Simulation summary

## AlEuGa2Pt [C2]
DFT-PBEsol results
D_calc: 8.888 g/cm^3
average nearest-neighbour interatomic distance: 2.614 angstrom
average distance between Ga and its 4 nearest neighbours: 2.583 angstrom
average distance between Al and its 4 nearest neighbours: 2.570 angstrom

## MgO3Sn [R32]
DFT-PBE results
D_calc: 5.437 g/cm^3
average nearest-neighbour interatomic distance: 2.065 angstrom
cell parameter a: 5.306 angstrom
lattice parameter c: 14.36 angstrom
average distance between Mg and its 3 nearest neighbours: 2.058 angstrom

## Ge3O8Si [C2]
DFT-PBEsol results
D_calc: 3.541 g/cm^3
average nearest-neighbour interatomic distance: 1.714 angstrom
cell parameter a: 7.036 angstrom
b-axis length: 7.029 angstrom
lattice parameter c: 7.093 angstrom
lattice parameter β (conventional cell): 90.03 °

## Ge3N8Si2Sn [Pm]
DFT-PBE results
D_calc: 4.716 g/cm^3
average nearest-neighbour interatomic distance: 1.811 angstrom
cell parameter a: 8.101 angstrom
b-axis length: 3.104 angstrom
lattice parameter c: 8.123 angstrom
lattice parameter β (conventional cell): 119.5 °

## H8La5O8Y3 [P-4m2]
DFT-PBE results
D_calc: 5.242 g/cm^3
average nearest-neighbour interatomic distance: 2.348 angstrom
cell parameter a: 7.891 angstrom
lattice parameter c: 5.582 angstrom
average distance between La and its 8 nearest neighbours: 2.455 angstrom
average distance between Y and its 8 nearest neighbours: 2.377 angstrom

## Ag12AlSb2Si [Fmm2]
DFT-PBEsol results
D_calc: 9.488 g/cm^3
average nearest-neighbour interatomic distance: 2.844 angstrom
cell parameter a: 9.326 angstrom
b-axis length: 11.79 angstrom
lattice parameter c: 10.14 angstrom
average distance between Si and its 12 nearest neighbours: 2.883 angstrom

## CoMn [P4/mmm]
DFT-PBEsol results
D_calc: 9.346 g/cm^3
average nearest-neighbour interatomic distance: 2.414 angstrom
average distance between Mn and its 12 nearest neighbours: 2.428 angstrom
average distance between Co and its 12 nearest neighbours: 2.428 angstrom

## Ca2GeSnSr2 [Pmn21]
DFT-PBEsol results
D_calc: 3.883 g/cm^3
average nearest-neighbour interatomic distance: 3.166 angstrom
cell parameter a: 5.031 angstrom
b-axis length: 8.177 angstrom
lattice parameter c: 9.288 angstrom
average distance between Sn and its 9 nearest neighbours: 3.370 angstrom

## AlGa4In3N8 [R-3m]
DFT-PBE results
D_calc: 7.277 g/cm^3
average nearest-neighbour interatomic distance: 2.181 angstrom
cell parameter a: 6.265 angstrom
lattice parameter c: 15.35 angstrom
average distance between In and its 6 nearest neighbours: 2.286 angstrom
average distance between Al and its 6 nearest neighbours: 2.175 angstrom

## AlGa3Li4O8 [P1]
DFT-r2SCAN results
D_calc: 3.844 g/cm^3
average nearest-neighbour interatomic distance: 1.853 angstrom
cell parameter a: 4.980 angstrom
b-axis length: 5.368 angstrom
lattice parameter c: 6.333 angstrom
average distance between Ga and its 4 nearest neighbours: 1.855 angstrom

## Au3Ca3PSb2 [P-6]
DFT-PBEsol results
D_calc: 8.296 g/cm^3
average nearest-neighbour interatomic distance: 2.771 angstrom
cell parameter a: 7.289 angstrom
lattice parameter c: 4.288 angstrom
average distance between Au and its 4 nearest neighbours: 2.804 angstrom

## Al3InP2As2 [Pm]
DFT-PBE results
D_calc: 3.605 g/cm^3
average nearest-neighbour interatomic distance: 2.447 angstrom
cell parameter a: 7.003 angstrom
b-axis length: 4.045 angstrom
lattice parameter c: 7.023 angstrom
lattice parameter β (conventional cell): 109.4 °